Calculated properties

Within r2SCAN+rVV10 with HSE06 band edges, P-3m1 ZrSe2(0001) on Cm AlGa3N4(010) [wurtzite (11-20)] is found to have a VBO (ZrSe2 − AlGa3N4) of 0.675 eV and a CBO (ZrSe2 − AlGa3N4) of -2.21 eV.